DFT results

cubic spinel In5AgS8 (F-43m)
functional: DFT-r2SCAN
energy offset between the first and second valence bands: 0.00 eV

Y2NiGaGe5 (Amm2)
functional: DFT-r2SCAN
mean Bader charge on yttrium atoms: 1.67 e
mean Bader charge on nickel atoms: -0.69 e
mean Bader charge on gallium atoms: 0.21 e
mean Bader charge on germanium atoms: -0.57 e

BiBa2GeS5 (Cmc21)
functional: r2SCAN+rVV10
K_0: 44 GPa

MnSrSi (P4/nmm)
functional: DFT-r2SCAN
stiffness matrix element C11: 115 GPa
stiffness matrix element C12: 6.8 GPa
stiffness matrix element C13: 31.5 GPa
stiffness matrix element C33: 60.6 GPa
stiffness matrix element C44: 37.7 GPa
stiffness matrix element C66: 44.5 GPa

Mn3LiS4F2 (P-3m1)
functional: r2SCAN+rVV10
calculated band gap in the semiconducting spin channel: 0.89 eV

Ag3CuSc2 (P4mm)
functional: DFT-r2SCAN
imaginary dielectric function ε_2 (interband only) at 3 eV: 9.1
imaginary dielectric function ε_2 (interband only) at 5 eV: 7.1

NiTmGe2 (Cmcm)
functional: DFT-r2SCAN
average Bader volume of Tm: 15.6 Å3
average Bader volume of Ni: 14.2 Å3
average Bader volume of Ge: 19.2 Å3

V2RhIr3 (Cmmm)
functional: DFT-r2SCAN
atomic volume: 13.7 Å3/atom

C8H7ClFNO (Cc)
functional: r2SCAN+rVV10
rate of change of the band gap with pressure: -77.7 meV/GPa
calculated dE_g/d ln V: 1.01 eV
calculated volume deformation potential of the minimum direct band gap: 0.72 eV
K: 13.1 GPa

Al3MnSc3Ge2 (P-62m)
functional: DFT-r2SCAN
mean Bader charge on scandium atoms: 1.49 e
mean Bader charge on manganese atoms: -2.10 e
mean Bader charge on aluminum atoms: 0.80 e
mean Bader charge on germanium atoms: -2.39 e

PbBi2Nb2O9 (Cmc21)
functional: r2SCAN shifted to the HSE06 gap
direct absorption onset at α = 1 μm⁻¹: 4.17 eV
calculated optical absorption onset relative to E_g: 0.72 eV
direct absorption onset at α = 10 μm⁻¹: 4.66 eV
absorption coefficient at 589 nm from direct transitions: 0.00 per μm
photovoltaic efficiency limit of a 0.5 μm film from direct optical transitions: 0.0 %

Hf2GaSi (P21/m)
functional: DFT-r2SCAN
plasma energy ħω_p: 3.94 eV
r.m.s. Fermi speed: 5.33 ×10⁵ m/s
product of electrical resistivity ρ and carrier mean free path λ: 17.4 ×10⁻¹⁶ Ω m²
min. plasma freq.: 2.93 eV
maximum Drude plasma frequency: 5.16 eV
ρλ product along the best axis: 10.1 ×10⁻¹⁶ Ω m²

double perovskite ReCrCa2O6
functional: r2SCAN+U
plasma energy ħω_p: 0.30 eV
r.m.s. Fermi speed: 0.73 ×10⁵ m/s
product of electrical resistivity ρ and carrier mean free path λ: 436 ×10⁻¹⁶ Ω m²
min. plasma freq.: 0.27 eV
maximum Drude plasma frequency: 0.33 eV
ρλ product along the best axis: 367 ×10⁻¹⁶ Ω m²

Pu2BaLi2O7 (I4/mmm)
functional: DFT-r2SCAN
n-type DOS effective mass: 9.4 m_0
effective conduction band density of states (300 K): 7.3e+20 per cm³
separation between the lowest conduction band and the next one of the same spin: 0.09 eV
hole effective mass: 6.7 m_0
m_dh*: 10 m_0
300 K effective density of valence-band states N_V: 8.2e+20 per cm³

NiLi2O3 (C2/m)
functional: r2SCAN+U
calculated minimum direct band gap: 1.93 eV

GaCoY3 (C2/m)
functional: DFT-r2SCAN
partial DOS of Y 4d states at E_F per eV and Y atom: 0.60
partial DOS of Co 3d states at E_F per eV and Co atom: 0.49
partial DOS of Ga 4s states at E_F per eV and Ga atom: 0.017
partial DOS of Ga 4p states at E_F per eV and Ga atom: 0.21